Computed values

Calculations on a neutral Ru vacancy in Ru2Gd5O12 in C2/m (Ru-rich conditions) with r2SCAN yield a defect formation enthalpy ΔH_f of 5.87 eV.
With r2SCAN, we obtain for a neutral In vacancy in In5Ba6N in R-3c (In-rich chemical potential, lattice site 12c, frac. coords. [0, 0, 0.19]) a defect formation enthalpy ΔH_f of 1.46 eV.
With r2SCAN+rVV10, we obtain for a neutral Ge vacancy in ordered GeSe0.5S0.5 in R3m (lattice site 3a (0 0 0), μ_Ge at the Ge-rich limit) a defect formation enthalpy ΔH_f of -0.09 eV.
With r2SCAN+rVV10, we obtain for a neutral Ga vacancy in GaYBa2S5 in P-1 (Ga-rich conditions) a defect formation enthalpy ΔH_f of 4.41 eV.